{"compound": "B on Ta's site in amorphous Ta4N5", "system": "mean over sites", "method": "r2SCAN", "remark": "a learned potential made the glass", "Bader charge on the B atom [e]": 1.95, "volume assigned to boron by Bader partitioning of the charge density [Å^3]": 3.1, "magnetic moment on B [Bohr magnetons]": 0.0, "dNN of B [Å]": 1.46}
{"compound": "wurtzite GaN", "space_group": "P63mc", "system": "B on Ga's site next to interstitial Ga, charge +1, atom: B with 1 N at 1.27 Å and 4 Ga at 1.93 to 2.46 Å, part of the defect", "method": "r2SCAN", "ground-state q_Bader(B) [e]": 0.89}
{"compound": "4H-silicon carbide", "space_group": "No. 186", "system": "B_C, 4H polytype, charge -1, on the C site with 4 Si at 1.89 Å, atom: B with 4 Si at 1.91 Å, part of the defect", "method": "r2SCAN", "ground-state q_Bader(B) [e]": -2.62}
{"compound": "(2×1)-reconstructed Si(100) surface with one Si–OH and one Si–H per dimer, all Si–OH on the same side of the row", "system": "B atom (bonded to 3 Cl, and to O of the surface) of intact adsorbed BCl3, coverage = 0.85/nm2", "method": "r2SCAN on r2SCAN+rVV10 geometries", "remark": "at best metastable, as a reacted form is lower", "ground-state partial charge on B from Bader analysis [e]": 2.13, "Bader charge of B with the core hole (hole charge included) [e]": 0.89, "ΔN_Bader of the adsorbate (core-hole state minus ground state, overestimates charge transfer)": 0.39}